Sr2Ag3AuSb4 [P-4m2] by r2SCAN+rVV10 -> states at the Fermi level per eV per atom of its element (Sr 4d) 0.16, states at the Fermi level per eV per atom of its element (Ag 4d) 0.068, states at the Fermi level per eV per atom of its element (Au 5d) 0.11, states at the Fermi level per eV per atom of its element (Sb 5s) 0.034, states at the Fermi level per eV per atom of its element (Sb 5p) 0.42
inverse Heusler Fe2CoGa by r²SCAN -> states at the Fermi level per eV per atom of its element (Fe 3d) 0.71, states at the Fermi level per eV per atom of its element (Co 3d) 0.89, states at the Fermi level per eV per atom of its element (Ga 4s) 0.038, states at the Fermi level per eV per atom of its element (Ga 4p) 0.24
RhIr5B4 [C2/m] by r²SCAN -> states at the Fermi level per eV per atom of its element (Rh 4d) 0.55, states at the Fermi level per eV per atom of its element (Ir 5d) 0.44, states at the Fermi level per eV per atom of its element (B 2p) 0.067
Ti2CoIr2PdAl2 [P-4m2] by r²SCAN -> states at the Fermi level per eV per atom of its element (Ti 3d) 0.66, states at the Fermi level per eV per atom of its element (Co 3d) 0.28, states at the Fermi level per eV per atom of its element (Ir 5d) 0.33, states at the Fermi level per eV per atom of its element (Pd 4d) 0.41, states at the Fermi level per eV per atom of its element (Al 3p) 0.25
SrY2Mg9 [R-3m] by r²SCAN -> states at the Fermi level per eV per atom of its element (Sr 4d) 1.00, states at the Fermi level per eV per atom of its element (Y 4d) 1.93
LiIn2PaTe4 [P2/m] by r2SCAN+rVV10 -> states at the Fermi level per eV per atom of its element (In 5s) 0.015, states at the Fermi level per eV per atom of its element (In 5p) 0.019, states at the Fermi level per eV per atom of its element (Pa 6d) 0.068, states at the Fermi level per eV per atom of its element (Pa 5f) 0.99, states at the Fermi level per eV per atom of its element (Te 5s) 0.001, states at the Fermi level per eV per atom of its element (Te 5p) 0.010
Ca2Pt4CuAl3 [P-4m2] by r²SCAN -> states at the Fermi level per eV per atom of its element (Ca 3d) 0.29, states at the Fermi level per eV per atom of its element (Pt 5d) 0.18, states at the Fermi level per eV per atom of its element (Cu 3d) 0.14, states at the Fermi level per eV per atom of its element (Al 3p) 0.42
La3MgZn2 [P4/mmm] by r²SCAN -> states at the Fermi level per eV per atom of its element (La 5d) 1.43, states at the Fermi level per eV per atom of its element (La 4f) 0.12, states at the Fermi level per eV per atom of its element (Zn 3d) 0.021